## phosphosilicate glass with one P to eight Si (modelled as Si32P4O74), one H2O molecule, at one cell's lowest site, centred 2.3 Å from the nearest atom of the undisturbed glass, closest contact H to O 2.00 Å
rev-vdW-DF2 on r2SCAN+rVV10 geometries results
remark: not checked against measurements; the glass is a bond-switching model
incorporation energy E_inc (free-gas reference, negative means bound): -0.44 eV

## wurtzite ZnO with Mg on 66.7% of the cation sites, (0001) film at -1% biaxial strain, one quasi-random Mg32Zn16O48 cell, single domain
LDA results
remark: the same calculation in r2SCAN+rVV10 missed its lab check
effective d33 of a film clamped by its substrate, along the film normal: 7.70 pm/V

## CH3CH(CH3)O on TiN(100) with mixed N/Ti termination, 1.07 nm² cell
rev-vdW-DF2 results
remark: not checked against measurements; the surface itself rearranges; at best metastable in rev-vdW-DF2; a forced packing, past saturation
average formation energy per adsorbate at a coverage of 8.4 nm⁻², relative to gas-phase CH4, H2O and H2: 3.61 eV

## InP, Hf_{In} center, charge +1, no free-carrier scattering, 1e20 defects/cm³
r2SCAN + T-matrix and Boltzmann transport results
remark: this method missed its lab check on dopants that give free carriers; the defect's scattering is probably a little low
avg. phonon-defect scattering rate (ΔIFC only, f = 0.5 THz): 0.038 ns⁻¹
avg. phonon-defect scattering rate (ΔIFC only, f = 1 THz): 0.97 ns⁻¹
avg. phonon-defect scattering rate (ΔIFC only, f = 1.5 THz): 9.9 ns⁻¹
avg. phonon-defect scattering rate (ΔIFC only, f = 2 THz): 30 ns⁻¹
avg. phonon-defect scattering rate (ΔIFC only, f = 3 THz): 37 ns⁻¹

## H interstitial in amorphous InGaZnO4 (cooling rate 3 K/ps), 168-atom sample no. 8
r²SCAN results
remark: a learned potential made the glass; not checked against measurements
mean energy over all O sites relative to the most stable form found, charge +1: 0.93 eV
site-to-site energy standard deviation over all O sites, charge +1: 0.36 eV

## amorphous InGaO_x (In/Ga = 1/2), Ga atom (bonded to 4 O; 3.02 Å from the defect) at an O vacancy holding one H (charge -1; as H on metal; the missing O was bonded to 2 In and 1 Ga; nearest metals Ga at 1.5 Å, In at 2.0 Å, In at 2.4 Å, Ga at 3.0 Å and Ga at 3.4 Å)
r²SCAN results
remark: not checked against measurements; a learned potential made the glass; metals trap two of the electrons, and in HSE06 such forms are almost never as stable as charge +1; without the cell's charged background, about 0.2 eV higher per unit of positive charge; with the core hole its sign may differ
initial-state Ga 1s core-level shift (CLS) from the mean Ga binding energy in the defect-free film: 0.06 eV
Ga 1s binding energy shift without final-state effects, relative to the same atom in the absence of the defect: -0.08 eV

## the gas-phase dissociation C2H3F → CHF + CH2, parent molecule: fluoroethylene
r2SCAN-D4//ωB97X-D3(BJ) results
remark: not checked against measurements
bond dissociation energy (BDE) at 0 K: 6.77 eV

## gaseous GeF3I⁻, doublet, anion of: trifluoroiodogermane
ωB97X-D3(BJ) results
shortest centre–ligand Ge–F bond distance: 1.771 Å
maximum Ge–F distance (central atom to ligand): 1.800 Å
distance between Ge and I: 2.845 Å
narrowest F–Ge–F angle: 98 deg
largest ∠F–Ge–F: 99 deg
smallest F–Ge–I valence angle: 101 deg

## wurtzite AlN with Zn on 8.33% of the cation sites and Si on 8.33% of the cation sites, (0001) film at +2% biaxial strain, one quasi-random Al40Zn4Si4N48 cell, lowest unconstrained path found for polarization reversal in 48 formula units
HSE06 on r2SCAN+rVV10 geometries results
remark: not checked against measurements
ferroelectric switching barrier: 78.9 meV per formula unit

## amorphous multicomponent oxide with In, Ga and Zn cations in a mole ratio of 2:1:3, Ga atom (with a share of the trapped electrons; neighbours O at 1.86, 1.90 and 1.98 Å; nearest metal In at 2.62 Å; 3.84 Å from the defect) at interstitial H (charge -1; as a hydroxyl; nearest metals Zn at 2.4 Å, Zn at 2.5 Å, In at 2.6 Å, In at 2.6 Å and In at 2.7 Å)
r²SCAN results
remark: not checked against measurements; a learned potential made the glass; metals trap two of the electrons, and in HSE06 such forms are almost never as stable as charge +1; includes a lasting rearrangement of the glass; without the cell's charged background, about 0.2 eV higher per unit of positive charge; with the core hole its sign may differ
initial-state Ga 1s core-level shift (CLS) from the mean Ga binding energy in the defect-free film: 0.37 eV
Ga 1s binding energy shift without final-state effects, relative to the same atom in the absence of the defect: 0.03 eV

## gas-phase dissociative ionization e⁻ + In(NMe2) → In + NMe2⁺ + 2 e⁻
PBE0-D3(BJ)//ωB97X-D3(BJ) results
remark: not checked against measurements; a ground state's spin is unsure; the ion is taken intact, though it has a lower isomer
thermochemical reaction threshold ΔE(0 K): 11.04 eV

## slab model of the tetragonal Hf0.5Zr0.5O2 (112) surface (P42/nmc, free-standing, 8 cation layers), indexed on a 3.6 × 3.6 × 5.2 Å cell, Hf and Zr in alternate planes, with 3 × (O replaced by NH) on each face per 37 Å² cell
PBEsol on r2SCAN+rVV10 geometries results
remark: not checked against measurements; rough, as the bare film leaves this phase
reaction energy relative to the bare film per O replaced by NH, with NH3 consumed and H2O released (negative if favorable): 0.922 eV

## substitutional nitrogen impurity (N_O) in an amorphous oxide of In and Ga in the atomic ratio 2:1, mean over sites
r²SCAN results
remark: a learned potential made the glass; not checked against measurements, and a related check on crystals missed
charge-state transition level (+/-) referenced to the VBM: 1.07 eV

## amorphous SiO2 with 4.1 Si-CH3 per nm², MoOCl4 adsorbed, 1.45 nm² cell
HSE06-D3(BJ)//r2SCAN+rVV10 results
remark: not checked against measurements; one patch of a glass that a learned potential made; the slab may have a lower form
molecular ΔE_ads (negative for binding): -0.83 eV

## polar orthorhombic (Pca21) HfO2 with Sr on 3.12% of the cation sites and compensating vacancies on 1.56% of the O sites, clamped to the polar phase's (111) plane at -1% biaxial strain, in its own lowest orientation, one quasi-random Hf31SrO63 cell
LDA results
remark: not checked against measurements
energy relative to the polar orthorhombic Pca2_1 film: 0.0 meV per formula unit

## Ru(0001) with 1 ML of H in fcc sites, surface Ru atom (bonded to 2 H and 9 Ru, and to Cl of the adsorbate; level with the adsorbate-free surface's top heavy atom) beside reacted ClF3 (split into ClF2 (on Ru) and F (on Ru)), coverage 0.99 per nm²
r2SCAN+rVV10 results
remark: other products may be lower
Ru-H bond length (min): 1.85 Å
longest Ru–H bond length: 1.97 Å
Ru-Ru bond length (min): 2.62 Å
max. Ru-Ru bond distance: 2.79 Å
length of the Ru-Cl bond to the adsorbed species: 2.60 Å